## Ga-on-Si substitution near the Si₃N₄/polar Al₀.₂₅Ga₀.₇₅N interfaces, 5.6 Å on the a-Si₃N₄ side of interface 1, Al₀.₂₅Ga₀.₇₅N(0001) metal face, site bonded to 4 N atoms
TASK results
remark: one site in one model; shallow levels aren't counted; includes a wider rearrangement of the stack
preferred charge state in the p-type limit (Fermi level at the Al₀.₂₅Ga₀.₇₅N VBM): 1 e
stable charge state at the CBM of Al₀.₂₅Ga₀.₇₅N: -1 e

## O_i near the SiO₂/Al₀.₂₅Ga₀.₇₅N interfaces (polar faces of Al₀.₂₅Ga₀.₇₅N), 2.4 Å into the Al0.25Ga0.75N from interface 2, the N face, (000-1), of Al0.25Ga0.75N against SiO2, bonded to 2 Al + 2 Ga at charge +2, bonded to 2 Al + 1 Ga at charge -2
r2SCAN results
remark: one site in one model; shallow levels aren't counted; includes a wider rearrangement of the stack; the defect moves or rebonds away from this site
preferred charge state in the p-type limit (Fermi level at the Al₀.₂₅Ga₀.₇₅N VBM): 2 e
stable charge state at the CBM of Al₀.₂₅Ga₀.₇₅N: -2 e